Computed values

When I substituting for Te in MgPd5Te in P4/mmm (1 in 4) is calculated with SOGGA, the density of states N(E) averaged over approximately EF ± 0.4 eV is 0.351 states/eV per atom.
We ran DFT-HSE06 on the Mg2Zn3Ga4 (110) surface in Fmmm (film thickness 6.6 Å) (remark: doubtful: the cells may differ in a second way, such as a distortion that only some of them made, so their differences needn't come from the stated change) and found that its density of states N(E) averaged over approximately EF ± 0.2 eV is 0.264 states/eV per atom.
We ran DFT-PBEsol on K2PtTeSe in C2/m (remark: doubtful) and found that its effective mass of electrons is 0.41 m0.
We ran DFT (LDA) on a neutral Mo vacancy (next to 1 C and 2 N) in Ti5Mo3C2N2 in C2 (36-atom cell) and found that its density of states N(E) averaged over approximately EF ± 0.4 eV is 0.634 states/eV per atom.
When Nb2MoSiGe in Pmc21 is calculated with DFT-r2SCAN, the mean atomic volume is 16 Å³ per atom.
When the (110) surface of TiCu2Ga in Fm-3m (8.4 Å film) is calculated with r²SCAN+D3(BJ)-ATM, the surface energy per unit area is 2.0 J m-2.
When Cd5Zn3Se2Te6 in R3m is calculated with r²SCANh, the calculated largest Eg near the Fermi energy is 1.108 eV and the calculated energy separation between the highest filled and lowest empty states is 1.108 eV.
We ran DFT (LDA) on Ge2ZrF8 in C2/m (remark: doubtful: it includes the strain energy of another functional's geometry) and found that its ΔEf is -3.0 eV/atom.
We ran HSE12s on a neutral O interstitial in WMo3C2 in P2 (24-atom cell) and found that its density of states N(E) averaged over approximately EF ± 0.4 eV is 0.465 states/eV per atom.
We ran DFT (LDA) on the (110) surface of Zr6C3N2 in C2/m (4.7 Å film) and found that its density of states N(E) averaged over approximately EF ± 0.2 eV is 0.626 states/eV per atom.
When FePd2Se2 in Ibam is calculated with r²SCAN-L, the calculated electronic band gap is 0.0 eV.
We ran r²SCAN+rVV10 on RbCl2 in I4/mmm and found that its calculated electronic band gap is 2.6 eV.